DFT results

## CaBe(CO3)2 (P-4, No. 81)
r²SCAN results
average volume per atom: 13.9 Å^3/atom

## Cu18Au6TlTe (Pmmm, No. 47)
r²SCAN results
average volume per atom: 14.5 Å^3/atom